crystal & symmetry & case & theory & result & lab value \\
\hline
rock-salt lanthanum monoselenide & - & N-on-Se substitution (N_Se), site fraction 1/16 & PET-OMat-S (machine-learned potential) & substitution energy E_sub 1.74 eV & - \\
NiSnSb2 & R3m & (11-20) surface, 4.2 Å film & DFT (PBEsol) & electron work function 4.60 eV & - \\
ThCr2Si2-type BaRh2As2 & I4/mmm & (101) surface, 3.8 Å film & DFT (PBEsol) & near-Fermi-level density of states (DOS, window half-width ≈ 0.2 eV) 1.180 states/eV per atom & - \\
(100)-oriented rutile-type silicon(IV) oxide surface & - & 18.9 Å thick film & HSE06@PBE & IP 9.92 eV & SiO2 (amorphous): ionisation energy 9.4 eV \\